Computed values

Formula	Method	Remark	net magnetic moment from spin at q = 0 [μ_B]	Shortest Te–Pt bond length, charge state 0 [Å]	Q_B(Te) at q = 0 [e]
Te substituting for Se in free-standing monolayer 1T-PtSe2	HSE06 hybrid DFT	such sites, shapes and spins missed their lab check	0.0	2.63	0.34